Q: What does LAK give for tetragonal Sc₄LiAg₃ (space group P4/mmm)?
A: The DOS near EF (about ±0.2 eV) is 0.762 states/eV per atom.